amorphous Ta3N5, reaction Ta-N + HF → Ta-F + H-N of one molecule with one Ta-N bond, at one 1.91 Å bond picked for a low product, with the attacked Ta bonded to 4 N, and the leaving N to 3 Ta at angles of 109° and 133° to the bond, in the product by r²SCAN+rVV10 (remark: a learned potential made the glass; other bonds change too; the molecule splits at another bond first; the attacked bond doesn't fully break) → distance from the attacked Ta to the leaving N 1.97 Å, distance from the attacked Ta to the molecule's F 2.19 Å, distance from the molecule's F to the transferred H 2.95 Å, distance from the leaving N to the transferred H 1.06 Å